First-principles data

LAK on r2SCAN geometries gives an O atom (bonded to 2 Ga and 2 Zn at 1.90 to 2.06 Å) in amorphous oxide with a metal composition of In:Ga:Zn = 1:3:2 (defect-free, melt-quenched sample 1) (remark: such values missed their lab check; a learned potential made the glass) an oxygen-17 quadrupolar coupling C_Q of 3.27 MHz.
DFT-HSE06 gives K hopping between interstitial positions in wurtzite gallium nitride (path: the lowest for long-range travel within one plane, charge +1) (remark: not checked against measurements) a lowest eigenvalue of the saddle-point elastic dipole tensor relative to the orientation-averaged ground state (positive for lattice expansion) of -8.2 eV, an intermediate principal value of the saddle-point elastic dipole tensor relative to the orientation-averaged ground state (positive = expansive) of 3.0 eV and a max. principal value of the migration dipole tensor, transition state minus orientational average of the ground state (> 0 for expansion) of 4.4 eV.
RPBE predicts that a single Co adatom at a B step (with a triangular microfacet) of Pt(111) (remark: the same calculation in r2SCAN+rVV10 missed its lab check on metal adatoms; the program warned about an electronic state) has an atomic adsorption energy at the ascending step edge, relative to the free atom (negative if bound) of -3.828 eV.
r2SCAN with semicore states gives a Ga atom (bonded to 4 O at 1.80 to 1.92 Å) in am-InGaZnO4 (defect-free, melt-quenched sample 2) (remark: such values missed their lab check; a learned potential made the glass) a NQCC C_Q for Ga-71 of 22.3 MHz.